According to ωB97X-D3(BJ), gaseous SbH2(NEt2)⁻ (doublet, anion of: (diethylamido)dihydridoantimony) (remark: the ion is at best metastable) has a minimum Sb–H distance between central atom and ligand of 1.722 Å, a longest Sb–H distance from the central atom to a ligand of 1.814 Å, a d(Sb–N) of 2.333 Å, a H–Sb–H valence angle of 84 °, a smallest H–Sb–N bond angle of 82 ° and a largest ∠H–Sb–N of 136 °.